According to r²SCAN, LiW3O9F (space group Cc) has a D_calc of 6.71 g/cm3, a ΔE vs. competing phases of 22 meV/atom and a cohesion energy of 6.12 eV atom⁻¹. As measured, LiW3O9F (orthorhombic bronze) has a density of 6.79 g/cm³ (X-ray density).
At the r²SCAN+U level, CaTiO3 (space group R-3) shows a D_calc of 3.72 g/cm3. Experiment gives CaTiO3 (Pnma) a density of 4.1 g/cm³ (293 K).
According to r²SCAN+U, SrMnO3 (space group Pm-3m) has a D_calc of 5.78 g/cm3 and a ΔE vs. competing phases of 40 meV/atom.
According to r²SCAN, LaYbTiN3 (space group C2/c) has a D_calc of 7.27 g/cm3, a ΔE vs. competing phases of 81 meV/atom and a cohesion energy of 5.81 eV atom⁻¹.
At the r²SCAN level, AgScS2 (space group Pnma) shows a D_calc of 4.51 g/cm3, a ΔE vs. competing phases of 16 meV/atom and a cohesion energy of 4.61 eV atom⁻¹.
According to r²SCAN, Zr5Sb3O (space group Pnma) has a D_calc of 7.19 g/cm3, a cohesion energy of 5.53 eV atom⁻¹ and a density of states at the Fermi energy of 0.428 per eV per atom.
At the r²SCAN level, YAgSn2 (space group P4/mmm) shows a D_calc of 7.68 g/cm3, a ΔE vs. competing phases of 65 meV/atom, a cohesion energy of 3.81 eV atom⁻¹ and a density of states at the Fermi energy of 0.41 per eV per atom.
At the r²SCAN level, HfSi2N4 (space group R-3m) shows a D_calc of 5.88 g/cm3 and a cohesion energy of 6.23 eV atom⁻¹.
At the r²SCAN level, Mn6AlSi (space group P4/mmm) shows a D_calc of 6.30 g/cm3, a ΔE vs. competing phases of 1 meV/atom, a cohesion energy of 3.69 eV atom⁻¹ and a density of states at the Fermi energy of 0.55 per eV per atom.
At the r²SCAN+U+rVV10 level, WMoO6 (space group P-1) shows a D_calc of 6.17 g/cm3 and a ΔE vs. competing phases of 6 meV/atom.
At the GGA-PBEsol level, Li17Mg18Ni4 (space group I4/mmm) shows a D_calc of 1.82 g/cm3, a ΔE vs. competing phases of 49 meV/atom and a density of states at the Fermi energy of 0.41 per eV per atom.
According to r²SCAN, La4Pd3Cu (space group Pmm2) has a D_calc of 7.62 g/cm3, a ΔE vs. competing phases of 8 meV/atom, a cohesion energy of 4.66 eV atom⁻¹ and a density of states at the Fermi energy of 0.86 per eV per atom.
At the r²SCAN+D4 level, GaGe2Si15Te2 (space group Cmc2_1) shows a D_calc of 3.31 g/cm3 and a ΔE vs. competing phases of 31 meV/atom.
According to r²SCAN, Na23Sb7S31 (space group C2) has a D_calc of 2.68 g/cm3, a ΔE vs. competing phases of 16 meV/atom and a cohesion energy of 3.11 eV atom⁻¹.
At the r²SCAN level, Ti7CuC6N2 (space group Fm-3m) shows a D_calc of 5.22 g/cm3, a cohesion energy of 6.60 eV atom⁻¹ and a density of states at the Fermi energy of 0.236 per eV per atom.
According to r²SCAN+U+rVV10, Co5O8 (space group P-3m1) has a D_calc of 5.66 g/cm3 and a ΔE vs. competing phases of 126 meV/atom.
At the r²SCAN level, NdTa3O9 (space group Pmc2_1) shows a D_calc of 7.72 g/cm3 and a ΔE vs. competing phases of 26 meV/atom.
According to r²SCAN+rVV10, Ba2Sr2Sn3O10 (space group Cmce) has a D_calc of 6.60 g/cm3, a ΔE vs. competing phases of 1 meV/atom and a cohesion energy of 5.40 eV atom⁻¹.
At the r²SCAN level, BaPdCl6 (space group R-3) shows a D_calc of 3.77 g/cm3, a ΔE vs. competing phases of 36 meV/atom and a cohesion energy of 3.18 eV atom⁻¹.
According to r²SCAN, Co2Cr3O12 (space group R-3) has a D_calc of 3.46 g/cm3, a ΔE vs. competing phases of 2 meV/atom and a cohesion energy of 4.75 eV atom⁻¹.
At the r²SCAN+rVV10 level, half-Heusler LiMgSb (space group F-43m) shows a D_calc of 3.52 g/cm3, a ΔE vs. competing phases of -87 meV/atom and a cohesion energy of 2.76 eV atom⁻¹.
According to r²SCAN, Ti20Mo4N23 (space group P4/mmm) has a D_calc of 6.06 g/cm3, a ΔE vs. competing phases of 22 meV/atom, a cohesion energy of 6.52 eV atom⁻¹ and a density of states at the Fermi energy of 0.39 per eV per atom.
At the r²SCAN level, Zr2SiAsSe2 (space group P-4m2) shows a D_calc of 6.40 g/cm3, a ΔE vs. competing phases of 45 meV/atom, a cohesion energy of 5.19 eV atom⁻¹ and a density of states at the Fermi energy of 0.33 per eV per atom.
According to r²SCAN+rVV10, Ag2Te (space group Fd-3m) has a D_calc of 7.61 g/cm3, a ΔE vs. competing phases of 163 meV/atom, a cohesion energy of 2.85 eV atom⁻¹ and a density of states at the Fermi energy of 0.16 per eV per atom. When Ag2Te (P21/c) is measured, the cohesive energy is 2.82 eV per atom (heats of formation). When Ag2Te (hessite, monoclinic, P21/c) is measured, the density is 8.4 g/cm³ (specific gravity of mineral).
At the r²SCAN+rVV10 level, Sb4(AsN2)(N3)11 (space group P1) shows a D_calc of 2.96 g/cm3, a ΔE vs. competing phases of 631 meV/atom and a cohesion energy of 3.95 eV atom⁻¹.
At the r²SCAN+rVV10 level, RbNbTe2 (space group P6_3/mmc) shows a D_calc of 6.18 g/cm3, a ΔE vs. competing phases of 72 meV/atom and a cohesion energy of 3.93 eV atom⁻¹.
According to r²SCAN+rVV10, CuAu2TaTe4 (space group P-42m) has a D_calc of 8.40 g/cm3, a ΔE vs. competing phases of 0 meV/atom and a cohesion energy of 4.00 eV atom⁻¹.
At the r²SCAN+rVV10 level, Nb18Sb11Te31 (space group P3m1) shows a D_calc of 8.05 g/cm3, a cohesion energy of 4.33 eV atom⁻¹ and a density of states at the Fermi energy of 0.111 per eV per atom.
At the r²SCAN level, Mg3W4(OH)S8Cl5 (space group P3) shows a D_calc of 4.69 g/cm3 and a cohesion energy of 4.73 eV atom⁻¹.
According to r²SCAN, CaCu2TiO4 (space group P2/c) has a D_calc of 4.45 g/cm3, a ΔE vs. competing phases of 66 meV/atom and a cohesion energy of 5.51 eV atom⁻¹.
According to r²SCAN, UMo26 (space group Im-3m) has a D_calc of 10.65 g/cm3, a ΔE vs. competing phases of 36 meV/atom, a cohesion energy of 5.59 eV atom⁻¹ and a density of states at the Fermi energy of 0.60 per eV per atom.
At the r²SCAN+rVV10 level, GdMgZn2N16H32Cl8 (space group C2/m) shows a D_calc of 2.41 g/cm3, a ΔE vs. competing phases of 178 meV/atom and a cohesion energy of 3.40 eV atom⁻¹.